Simulation summary

1. rhombohedral Li2O6SbTa in R3, +1.5% shear deformation between [0001] and [11-20]: HSE06@PBE calculated bandgap 4.91 eV
2. cubic NbO6Rb2Ta in Fm-3m: HSE06@PBE calculated bandgap 3.52 eV
3. orthorhombic AlCuFe2 in Pmmm: PBE calculated bandgap 0.00 eV
4. AgCuBr2 in P-4m2: RPBE+D3 calculated bandgap 0.86 eV